Q: What does r2SCAN give for LiSmEuS₃ [C2/m]?
A: The closest Li–S contact distance is 2.48 Å, the closest Sm–S contact distance is 2.75 Å and the closest Eu–S contact distance is 2.97 Å.

Q: What does r2SCAN+U give for CrV₃O₉ [C2/c]?
A: The closest V–O contact distance is 1.66 Å and the closest Cr–O contact distance is 1.95 Å.

Q: What does r2SCAN give for Mg₂CuAg [Fm3̄m]?
A: The closest Mg–Ag contact distance is 2.79 Å and the closest Mg–Cu contact distance is 2.79 Å.

Task: estimate the r2SCAN result for SnTaSe₂ [C2].
Answer: closest Ta–Se contact distance 2.55 Å and closest Sn–Se contact distance 2.88 Å